Simulation summary

1. GaAlAsSb in #115, neutral vacancy on the gallium sublattice (VGa), 32-atom cell, μi = μi(pure element): r2SCAN+D3(BJ)-ATM defect formation energy 3.03 eV
2. Ti3Pt2Ga in #123, neutral vacancy on the gallium sublattice (VGa), 24-atom cell, μi = μi(pure element): MACE-MPA-0 (machine-learned potential) defect formation energy 2.60 eV
3. SrPtCuAs2 in #129, neutral native arsenic interstitial (As(i)), 30-atom cell, μi = μi(pure element): PET-OMAD-S (machine-learned potential) defect formation energy 1.66 eV
4. ikunolite (Bi4S3) in R-3m, neutral Bi interstitial, 28-atom cell, Bi-rich: r2SCAN+D3(BJ)-ATM (remark: doubtful: it includes the strain energy of another functional's geometry) defect formation energy 1.83 eV
5. TaCu3Zn2 in #123, neutral vacancy on the tantalum sublattice (VTa), 24-atom cell, μi = μi(pure element): GGA-PBEsol (remark: doubtful) defect formation energy 2.59 eV
6. Sn4GeSi7 in #8, neutral vacancy on the tin sublattice (VSn) (site 4 of 4), 36-atom cell, μi = μi(pure element): r²SCAN (remark: doubtful: a label or description may not fit the structure that was computed) defect formation energy 0.85 eV
7. ZrTi2Sn2S10 in #156, neutral interstitial lithium (Li(i)), 45-atom cell, μi = μi(pure element): PET-MAD-S 1.6+D3(BJ) (machine-learned potential) defect formation energy -2.46 eV
8. Pb3Cd5S6Te2 in #8, neutral vacancy on the cadmium sublattice (VCd) (site 4 of 5), 32-atom cell, μi = μi(pure element): DFT-LDA (remark: doubtful: it includes the strain energy of another functional's geometry) defect formation energy 1.69 eV
9. YZr2Co9 in #160, neutral vacancy on the zirconium sublattice (VZr) (16-fold site), 36-atom cell, μi = μi(pure element): PET-OMat-S (machine-learned potential) defect formation energy 2.45 eV
10. CsCuC2 in #131, neutral vacancy on the copper sublattice (VCu), 32-atom cell, μi = μi(pure element): GGA-PBEsol defect formation energy 3.43 eV
11. SrMg6Al2 in P4/mmm, neutral Sr-on-Mg antisite (site 1 of 3), 72-atom cell, from the pure elements: optB88-vdW (remark: doubtful: it includes the strain energy of another functional's geometry) defect formation energy 0.65 eV
12. Nb6Si5 in C2/c, neutral Nb vacancy (5-fold site), 44-atom cell, Si-rich: PET-OMat-S (machine-learned potential) defect formation energy 1.21 eV
13. Pd4Ag2Cu3 in C2/m, neutral H interstitial, 36-atom cell, from the pure elements: HSE (remark: doubtful: it includes the strain energy of another functional's geometry) defect formation energy -0.25 eV
14. HfZrTaSi6 in #3, neutral vacancy on the zirconium sublattice (VZr), 36-atom cell, μi = μi(pure element): r2SCAN+SOC (remark: doubtful: it includes the strain energy of another functional's geometry) defect formation energy 4.55 eV
15. InAl3P2Sb2 in #156, neutral vacancy on the aluminum sublattice (VAl) (next to 4 Sb), 32-atom cell, μi = μi(pure element): GGA-PBEsol (remark: doubtful) defect formation energy 1.77 eV
16. Cd7HgS7Se in #160, neutral native sulfur interstitial (S(i)), 48-atom cell, μi = μi(pure element): vdW-DF3-opt1 (remark: doubtful: it includes the strain energy of another functional's geometry) defect formation energy 1.05 eV